{"formula": "ClEuO3Ti", "case": "(100)-oriented slab, about 9 Å thick, with Se for the outermost O", "xc": "DFT (PBEsol)", "largest spin moment on one atom [μB]": 6.220}
{"formula": "AsPd5Pt", "sg": "No. 123", "xc": "r2SCAN meta-GGA", "density of states within about 0.4 eV of the Fermi level [states/eV per atom]": 0.743}
{"formula": "AlCuSeTe", "sg": "No. 24", "xc": "PET-OMat-S (machine-learned potential)", "formation energy [eV/atom]": -0.46}
{"formula": "CuNi2O6Te", "sg": "No. 146", "case": "neutral Ni vacancy defect (Vac_Ni) (site 2 of 2), 40-atom cell, from the pure elements", "xc": "r²SCAN+rVV10", "remark": "doubtful: the run may have ended in a false, metastable or unconverged electronic or spin state", "formation energy [eV]": 2.72}
{"formula": "Ge3Ni2Pd4", "sg": "No. 38", "xc": "r2SCAN meta-GGA", "formation energy [eV/atom]": -0.36}
{"formula": "(010)-oriented ordered Ga0.5Al1.5NP surface", "sg": "No. 8", "case": "8.6 Å film", "xc": "DFT-LDA", "remark": "doubtful: it includes the strain energy of another functional's geometry", "surface energy [J/m2]": 0.58}
{"formula": "La3SnSb2", "sg": "Immm", "case": "(100) surface, 9.0 Å film", "xc": "r2SCAN meta-GGA", "ionization potential [eV]": 3.65}
{"formula": "(11-20)-oriented BiPt2Sn surface", "sg": "No. 187", "case": "6.4 Å film", "xc": "SevenNet-l3i5 (machine-learned potential)", "surface energy [J/m2]": 0.58}
{"formula": "FeTa", "sg": "No. 221", "case": "Ta-site vanadium, 1 in 16", "xc": "r2SCAN meta-GGA", "remark": "doubtful", "lattice constant a [Å]": 3.055, "mean distance from the doped site to its 8 nearest neighbours [Å]": 2.599, "change in volume per atom [%]": -0.663}
{"formula": "NbPbTa7", "sg": "No. 44", "xc": "SevenNet-0 (machine-learned potential)", "volume [Å³/atom]": 18.7}
{"formula": "Al2CuLiSe4", "sg": "No. 82", "case": "neutral Li vacancy defect (Vac_Li), 64-atom cell", "xc": "DFT (PBEsol)", "calculated widest gap near the Fermi level [eV]": 1.714, "calculated gap between filled and empty levels [eV]": 0.000}
{"formula": "Ag3NbNi6Ti5", "sg": "No. 8", "case": "far pair", "xc": "rev-vdW-DF2", "density of states within about 0.4 eV of the Fermi level [states/eV per atom]": 0.861}